Computed values

CSi5 (I-4m2), [100], [001] shear strain component = +0.75% by PET-OMat-S (machine-learned potential) → energy relative to the unstrained structure 0.273 meV/atom, σ_shear 0.657 GPa